Computed values

* galena (lead sulfide), lead-site molybdenum: r²SCAN+rVV10 d_min(Mo–S), q = +4 2.42 Å, displacement of Mo from the lattice site in charge state +4 0.01 Å, d_min(Mo–S), q = +3 2.49 Å, displacement of Mo from the lattice site in charge state +3 0.00 Å, d_min(Mo–S), q = +2 2.53 Å, displacement of Mo from the lattice site in charge state +2 0.04 Å